Calculated properties

According to r²SCAN + SOC, double half-Heusler Ti2FeNiSb2 [I-42d] has an energy separation of the spin-split valence bands of 0.00 meV and a spin-splitting energy ΔE (CB) of 0.00 meV.
At the DFT (r2SCAN) level, ZnPt₃Zr₂ [#99] shows a 4d-projected electron count per Zr site in the occupied bands of 3.1, a zirconium 4d band centre (filled states only, Fermi level at zero) of -3.14 eV, a 5d-projected electron count per Pt site in the occupied bands of 9.0, a platinum 5d band centre (filled states only, Fermi level at zero) of -3.63 eV, a 3d-projected electron count per Zn site in the occupied bands of 9.9 and a zinc 3d band centre (filled states only, Fermi level at zero) of -7.70 eV.